crystal	symmetry	system	method	remark	result
3C-silicon carbide	#216	substitutional Rh on the Si site, 3C polytype, charge 0, spin 1/2, about C3v symmetry, nucleus: C with 4 Si at 1.88 to 1.89 Å, 4.78 Å from the atom with the most spin, mean of 3 alike	DD-PBE0 on HSE06 geometries	-	isotropic ¹³C hyperfine coupling constant 21.4 MHz; anisotropic ¹³C HFC A$_{aniso}$ (A∥ = A$_{iso}$ + 2A_aniso) 1.04 MHz; net spin within the atom's Voronoi cell 0.013 electrons
OH-terminated α-cristobalite SiO$_2$(101) with 4.9 single Si-OH groups per nm²	-	band of the bend of OH bonded to Si (mixed with the Si-O stretch of OH bonded to Si; motion of the slab's own bonds; 2 modes per cell) at the reacting site before the step Mo(CO)6 → Mo(CO)5* + CO, cell covering 1.6 square nanometres	PBEsol	not checked against measurements; rough, from few k-points	infrared intensity per cell, sum of the two in-plane polarizations 220 km/mol
unfunctionalized NiAl(110)	-	ordered monolayer of the amine C8H19N (R-NH2 → RNH2*, R = octyl), 3.46 molecules per square nanometre, with 2 in the computational cell	r²SCAN+rVV10 on rev-vdW-DF2 geometries	not checked against measurements	energy change per molecule on reaction of the gas with the uncoated surface (negative if energy is released) -1.46 eV; bare-surface work function Φ$_0$ 4.88 eV
reaction Ti(N(CH3)2)Cl2* → Ti(N(CH3)2)Cl* + Cl* on Si/Ti-terminated C54-TiSi2(131) (axes a < b < c)	-	-	RPBE//rev-vdW-DF2	-	forward barrier E$_a$,fwd, referenced to the adsorbed reactant 0.79 eV
InGaZnO$_4$ (amorphous)	-	reaction In-O + NH3 → In-NH2 + H-O of one molecule with one In-O bond, single 2.09 Å bond chosen for low E$_{TS}$, 5 O around the attacked In, 1 Zn and 2 In around the leaving O, whose other bonds make 93° and 132° with this one	r²SCAN+rVV10	not checked against measurements; a learned potential made the glass; other bonds change too; the search is unsure in glasses with a metal; includes a lasting rearrangement of the glass	initial-state energy (molecule next to the bond) referenced to the free gas and the bare glass -0.02 eV
pyridine adsorbed on fluorinated rutile GeO2(110), with 5.6 terminal F and 5.6 bridging F per nm²	-	associative (non-dissociative) adsorption at 0.93 nm⁻²	RPBE-D3//r²SCAN+rVV10	not checked against measurements; the gap nearly closes, so it's sensitive to the cell and method; depends on the slab's thickness	E$_{ad}$ (negative values indicate attraction to the surface) -0.52 eV
HfSiO4	I41/amd	Ta on Si's site	DD-RSH-CAM	spin-orbit coupling matters here, and is left out; less sure for a partly filled d or f shell; an unsure finite-size correction; the carriers may be the host's own; a charge may not be stable; this method missed its lab check	E(5-/4-) - E$_{VBM}$ 8.25 eV; E$_{CBM}$ - E(5-/4-) 0.65 eV
SiH$_3$Cl* ⟶ SiH$_2$Cl* + H* on a 7.6 nm⁻² Si-precovered, Si-terminated IrSi(011) surface (b < a < c)	-	1.57 nm² of surface per periodic cell	harmonic transition-state theory on r²SCAN+rVV10//rev-vdW-DF2	the same calculation in rev-vdW-DF2 missed its lab check on clean surfaces' barriers	log10 k$_{fwd}$ (s⁻¹) at 200 °C 9.9; log10 k$_{fwd}$ (s⁻¹) at 300 °C 10.2; log10 k$_{fwd}$ (s⁻¹) at 400 °C 10.4; log10 of the backward rate constant in site⁻¹ s⁻¹ at 300 °C and unit coverages 0.7; base-10 logarithm of the reactive sticking coefficient at 300 °C -1.5
C-type yttrium(III) oxide	-	complex of an O-site vacancy and substitutional Si on the Y site, charge 0, spin 1/2, on the Y site with 6 O at a mean 2.28 Å, about C1 symmetry, nucleus: Si with 2 O at 1.68 to 1.69 Å, part of the defect and with the most spin	HSE06	this charge is never the stable one	net spin within the atom's Voronoi cell 0.420 electrons; N$_p$↑ − N$_p$↓ in the atom's PAW sphere 0.122 electrons; d-projected spin magnetization within the atom's PAW sphere 0.010 electrons
amorphous In-Ga-Zn oxide (In:Ga:Zn = 3:1:1)	-	Ga atom (bonded to 4 O; 3.56 Å from the defect) at an O vacancy holding one H (charge -1; as H on metal; the missing O was bonded to 4 In; nearest metals In at 2.2 Å, In at 2.3 Å, In at 2.5 Å, In at 2.6 Å and Ga at 3.5 Å)	r2SCAN	such values missed their lab check; a learned potential made the glass; it may ionize in a larger cell; metals trap two of the electrons, and in HSE06 such forms are almost never as stable as charge +1; the sign means little, as η is near 1	C_Q(⁷¹Ga) 24.9 MHz; electric-field-gradient (EFG) asymmetry η 0.94
AlH(CH3)2 adsorbed on Al-terminated Al3Ta(110) precovered with 8.6 CH3 per nm²	-	1.4 nm² cell	rev-vdW-DF2	an adsorbed state may be short-lived; the layer has a lower arrangement that the search missed	intra-adsorbate Al–C bond length 1.97 Å; intra-adsorbate Al–H bond length 1.61 Å
Aurivillius-phase SBT	#36	Cr interstitial	HSE06	a lower state may be missing; less sure for a partly filled d or f shell; an unsure finite-size correction; the host's gap is unsure; this method missed its lab check	E(5+/6+) - E$_{VBM}$ 0.62 eV; E$_{CBM}$ - E(5+/6+) 3.14 eV
one N atom on free-standing monolayer h-BN with a six-atom hole (one ring) whose 6 rim atoms each carry one H	-	-	rev-vdW-DF2 on r²SCAN+rVV10 geometries	r2SCAN+rVV10 missed the one such barrier measured; the atom probably desorbs more easily than it passes; assumes that the spin changes freely; changing places with one of the sheet's atoms may be far easier; partly strain, at r2SCAN+rVV10's lattice constant	E$_a$ for sheet penetration from the landing site 1.28 eV
reaction H2* → 2 H* on Al-terminated Al3Ti(110) precovered with 3.6 N(CH3)2 per nm²	-	1.4 nm² of surface per periodic cell	r²SCAN+rVV10//rev-vdW-DF2	the same calculation in rev-vdW-DF2 missed its lab check on clean surfaces' barriers; DFT didn't follow the whole path	forward barrier E$_a$,fwd, referenced to the adsorbed reactant 0.51 eV; E$_a$,rev (from separately adsorbed products) 1.24 eV; saddle-point energy with respect to the gaseous reactant 0.44 eV
SiH$_3$ adsorbed on (112)-oriented, Si-terminated tetragonal WSi$_2$ after prior adsorption of 12.9 O atoms/nm²	-	1.24 nm² of surface per periodic cell	r²SCAN+rVV10//rev-vdW-DF2	the same calculation in rev-vdW-DF2 missed its lab check on clean surfaces; the surface itself rearranges; an adsorbed state may be short-lived; may include a further rebuilding of the surface	ΔΔE_ads vs. clean surface (positive = weaker binding) 0.72 eV
MeOH adsorbed on fluorinated hexagonal La2O3(0001), with 15.0 F per nm²	-	associative (non-dissociative) adsorption at 0.83 nm⁻²	rev-vdW-DF2//r²SCAN+rVV10	not checked against measurements; one of several forms of this termination; the surface is metastable, as it has a lower form; a bond of the surface opens	E$_{ad}$ (negative values indicate attraction to the surface) -0.77 eV
a-Si$_2$N$_2$O (1.7 NH$_2$ nm⁻², 3.4 OH nm⁻², 3.4 NH nm⁻²)	-	etch step (*N)(*O)2Si(NH2) + HF(g) + NH3(g) → (*O)2SiF(NH2) + *NH + NH3(g) (HF breaking the Si-N back bond, with NH3 as the proton's relay), reacting Si: initial d(Si-O) = 1.63, 1.64 Å, d(Si-N) = 1.71, 1.72 Å, 1.72 Å bond broken, 1.18 nm² supercell	r²SCAN+rVV10	not checked against measurements; its edge-sharing tetrahedra may be unusually reactive; one patch of a glass that a learned potential made; one site of one small amorphous model; the surface is metastable, as it has a lower form	reaction energy from separated reactants to separated products -0.59 eV; E(adsorbed products) − E(separated reactants) -1.33 eV; desorption energy E$_{des}$ of the volatile product 0.73 eV
(2×2)-O_fcc/Ir(111) at θ_O = 0.25	-	C atom (bonded to 3 H and Si; one of 3 alike) of intact adsorbed SiMe3F, coverage = 0.98/nm2	r²SCAN+rVV10	-	carbon–hydrogen bond length 1.09 Å; carbon–silicon bond length 1.85 Å; height h above the top non-H atom of the adsorbate-free slab 2.8 Å
gas-phase reaction MgCp(SiMe3) → MgCp + SiMe3	-	-	a collision-limit estimate on ωB97M(2)//PBE0-D3(BJ)	not checked against measurements	log10 of the upper limit to the high-pressure-limit rate constant (s⁻¹) at 400 °C -0.3
bare Si(100), with buckled dimers (p(2×2))	-	Cl atom (bonded to Mo, and to Si of the surface; one of 4 alike) of intact adsorbed MoCl5, coverage 0.85 per nm²	r²SCAN ΔSCF on r²SCAN+rVV10 geometries	not checked against measurements; may be in another magnetic state; at best metastable, as a reacted form is lower	initial-state contribution to the Cl 2p3/2 core-level shift relative to Cl bonded to H in gas-phase HCl 1.10 eV
amorphous ternary oxide containing indium and zinc in a mole ratio of 2 to 1	-	O atom (bonded to 3 In and 1 Zn; 3.31 Å from the defect) at an O vacancy holding one H (charge -1; as H on metal; the missing O was bonded to 3 In; nearest metals In at 1.9 Å, In at 2.0 Å, In at 2.7 Å, Zn at 3.0 Å and Zn at 3.1 Å)	r2SCAN	not checked against measurements; a learned potential made the glass; it may ionize in a larger cell; metals trap two of the electrons, and in HSE06 such forms are almost never as stable as charge +1; without the cell's charged background, about 0.2 eV higher per unit of positive charge; with the core hole its sign may differ	ΔE$_B$(O 1s, initial state) with respect to the pristine-film O average -0.22 eV; change in the atom's initial-state O 1s binding energy on introducing the defect -0.09 eV
ZrO$_2$ in the polar orthorhombic Pca2_1 structure with La replacing 6.25% and Sc replacing 6.25% of the cations, charge-balanced by vacancies on 3.12% of the O sites	-	0 GPa, one Zr$_{28}$La$_2$Sc$_2$O$_{62}$ quasirandom supercell, lowest of the unconstrained ferroelectric switching paths found, 32 formula units	HSE06 on r²SCAN+rVV10 geometries	a more distorted form of the stress-free polar phase is lower; the saddle is unconfirmed	computed band gap (at the transition state) 5.10 eV
amorphous ternary oxide containing gallium and zinc in a mole ratio of 1 to 1	-	O atom (bonded to 1 Ga and 2 Zn; 3.88 Å from the defect) at interstitial H (charge -1; as a hydroxyl; nearest metals Zn at 2.2 Å, Zn at 2.5 Å, Ga at 2.7 Å, Ga at 2.8 Å and Ga at 3.0 Å)	HSE06 on r²SCAN geometries	such values missed their lab check; a learned potential made the glass; metals trap two of the electrons	C_Q(¹⁷O) -3.35 MHz
F-43m ZnSe with [Sb_Se] = 1.4×10²¹ cm⁻³ (6.25% of Se sites)	-	periodic neutral impurities, r2SCAN lattice of the undoped host, spin-orbit coupling neglected	HSE06 on r²SCAN geometries	not checked against measurements; its carriers are neither clearly free nor bound; the valence band edge is ill-defined	computed ⟨E⟩ − E$_v$ of the minority-spin impurity band in the bandgap 0.43 eV; computed bottom of the dopant-induced minority-spin band in the bandgap, referenced to the top of the valence band 0.20 eV; computed minority-spin in-gap impurity band maximum above the valence band edge 0.75 eV; percentage occupancy of the spin-down (minority) impurity band in the gap 67 %; fraction of the minority-spin in-gap impurity band localized on Sb 42 %; weight on the first coordination shell of Sb of the minority-spin impurity band (IB) within the bandgap 18 %